compound, symmetry, method, result
orthorhombic Sc3RhB7, Cmcm, r2SCAN meta-GGA, free-carrier plasma frequency 2.48 eV; RMS Fermi velocity 3.00 ×10⁵ m/s; ρ0λ product 25.6 ×10⁻¹⁶ Ω m²; minimum plasma frequency 2.12 eV; largest principal plasma frequency 3.05 eV; figure of merit ρλ along the optimal transport axis 18.5 ×10⁻¹⁶ Ω m²
orthorhombic CeCoCd, Cmcm, r2SCAN meta-GGA, reflectance (λ = 450 nm) 60 %; reflectance (λ = 550 nm) 59 %; reflectance (λ = 633 nm) 61 %; reflectance (λ = 650 nm) 60 %
hexagonal NbPtZn, P63/mmc, r2SCAN meta-GGA, ε2^inter(3 eV) 15; ε2^inter(5 eV) 12
Fe2Co3Pt2, C2/m, r2SCAN meta-GGA, worst-axis resistivity scaling figure of merit ρ0 × λ 14.3 ×10⁻¹⁶ Ω m²; spin polarization of the current 62 %